Computed values

## Y2CoFeCSi2 (Cm)
GGA-PBEsol results
electronic DOS in a window of about ±0.2 eV centered on the Fermi energy: 0.502 states/eV per atom

## trigonal Pt2Co4Fe2Mn (P3m1, No. 156)
r²SCAN results
electronic DOS in a window of about ±0.2 eV centered on the Fermi energy: 0.763 states/eV per atom
near-E_F spin polarization: -55.21 %
largest local spin magnetic moment μ_spin: 3.136 μ_B

## epsilon-ditungsten carbide, -1% biaxial strain in the (11-20) plane
r²SCAN results
electronic DOS in a window of about ±0.2 eV centered on the Fermi energy: 0.542 states/eV per atom
strain energy per atom: 4.938 meV atom⁻¹
average in-plane stress (σ_xx + σ_yy)/2 (tensile > 0): -6.304 GPa

## Sc3RhNi2Ge3 (Amm2)
r²SCAN results
electronic DOS in a window of about ±0.2 eV centered on the Fermi energy: 0.461 states/eV per atom

## trigonal SnTa2S4Se2 (P3m1, No. 156)
rev-vdW-DF2 results
electronic DOS in a window of about ±0.2 eV centered on the Fermi energy: 0.778 states/eV per atom

## monoclinic Pt3TeSe3S2 (Cm, No. 8), -4.5% biaxial strain in the (010) plane, other dimensions held
OFR2 results
electronic DOS in a window of about ±0.2 eV centered on the Fermi energy: 0.212 states/eV per atom

## HfFeHg4 (F-43m)
mBEEF results
electronic DOS in a window of about ±0.2 eV centered on the Fermi energy: 0.491 states/eV per atom
near-E_F spin polarization: -5.34 %
largest local spin magnetic moment μ_spin: 3.094 μ_B

## hexagonal Ni2Nb3 (P6_3/mmc, No. 194), +2.25% shear strain between [11-20] and [0001]
HSEsol results
electronic DOS in a window of about ±0.2 eV centered on the Fermi energy: 0.820 states/eV per atom

## MgPd4Zn4 (I4/mmm)
vdW-DF2 results
electronic DOS in a window of about ±0.2 eV centered on the Fermi energy: 0.395 states/eV per atom

## cubic CoNi2Ge (F-43m, No. 216)
r²SCAN results
electronic DOS in a window of about ±0.2 eV centered on the Fermi energy: 1.060 states/eV per atom
average electron speed at the Fermi level: 2.002 10⁵ m/s

## tetragonal HgRuBa2N (P4/mmm, No. 123)
BEEF-vdW results
electronic DOS in a window of about ±0.2 eV centered on the Fermi energy: 0.561 states/eV per atom

## tetragonal Ti4N5 (I4/m, No. 87), +5.4% shear strain between [110] and [001]
r²SCAN results
electronic DOS in a window of about ±0.2 eV centered on the Fermi energy: 0.232 states/eV per atom
strain energy per atom: 15.85 meV atom⁻¹
τ: 9.178 GPa